Calculated properties

According to HSE06, SrCaO2 (space group R-3m) has a theoretical VBM–CBM gap of 4.94 eV.